Simulation summary

GaIn3As4 at +2% strain | VASP (HSE06, coarse mesh) | radiative recombination coefficient B: 0.576 10⁻¹⁰ cm³/s | log10 of the direct hole-hole-electron Auger recombination coefficient: -27.88 cm⁶/s | lowest X- or L-valley energy relative to the Γ conduction-band minimum: 0.689 eV
GaSb at +1.6% strain | VASP (mBJ) | radiative recombination coefficient B: 1.11 10⁻¹⁰ cm³/s | log10 of the direct hole-hole-electron Auger recombination coefficient: -28.07 cm⁶/s | lowest X- or L-valley energy relative to the Γ conduction-band minimum: 0.244 eV
AlIn3Sb4 deformed to −2% strain | VASP (mBJ) | radiative recombination coefficient B: 1.03 10⁻¹⁰ cm³/s | log10 of the direct hole-hole-electron Auger recombination coefficient: -29.09 cm⁶/s | lowest X- or L-valley energy relative to the Γ conduction-band minimum: 0.209 eV
Ga3InAs4 deformed to +1% strain | VASP (mBJ) | radiative recombination coefficient B: 0.547 10⁻¹⁰ cm³/s | direct electron Auger coefficient Cn (log10): -30.23 cm⁶/s | lowest X- or L-valley energy relative to the Γ conduction-band minimum: 0.471 eV